DFT-PBE gives Ir2ZrGa [I4/mmm] an E_f of -0.75 eV atom⁻¹.
DFT-r2SCAN predicts that AlCrVTe4 [Pmc21] has an E_f of -0.50 eV atom⁻¹.
DFT-r2SCAN predicts that PbYbS2 [R-3m] has an E_f of -1.53 eV atom⁻¹.
DFT-r2SCAN predicts that BaAu4Al4 [I4/m] has an E_f of -0.64 eV atom⁻¹.